At the r2SCAN level, ZnRhF7 [Imma] shows a mean spins with what they induce (Rh) of 2 μB.